First-principles data

As measured, CoSi2 (Fm-3m) has a work function of 4.55 eV (polycrystal). At the PBE level, a CaF2-type cobalt disilicide(111) slab (thickness t = 12.3 Å) shows an E_vac − EF of 4.99 eV.

According to PBEsol, the (11-20) surface of SrMn2As2 [P-3m1] (4.0 Å film) (remark: not the ground state) has an E_vac − EF of 3.48 eV.

At the PBEsol level, a (110) film of Ni (nickel) (~7 Å thick, outermost Ni replaced by Cu) shows an E_vac − EF of 4.62 eV.

According to HSE06, a SrCa2MgPb2(100) slab [Pmn2_1] (thickness t = 10.2 Å) (remark: doubtful: the step to a band edge, which was taken from another method's bands, may not hold here) has an E_vac − EF of 3.41 eV.

Experiment gives Fe (bcc, Im-3m) a work function of 4.68 eV (single crystal, (001) face). According to PBEsol, the (001) surface of Fe [Fm-3m] (13.6 Å film) (remark: doubtful) has an E_vac − EF of 4.89 eV.

According to r2SCAN+rVV10, a sheet of ordered GeSb2Se0.5Te3.5 [Cm] (2-layer slab) (remark: doubtful) has an E_vac − EF of 5.15 eV.

According to r2SCAN, a W2MoSi6(100) slab [C2/m] (thickness t = 15.6 Å) has an E_vac − EF of 4.56 eV.

At the PBE level, a (001) film of RuCoSi2 (~9 Å thick, outermost Ru replaced by Ir) shows an E_vac − EF of 4.67 eV.

According to PBEsol, a MnP-type rhodium germanide(001) slab (thickness t = 12.9 Å) has an E_vac − EF of 4.63 eV.

According to PBE, a CoFe(010) slab [Cmmm] (thickness t = 12.1 Å) has an E_vac − EF of 4.89 eV.

According to PBEsol, an YNiC2(010) slab [Amm2] (thickness t = 6.7 Å) has an E_vac − EF of 4.42 eV.

According to PBEsol, the (110) surface of ZrHfN2 [P4/mmm] (11.3 Å film) has an E_vac − EF of 2.36 eV.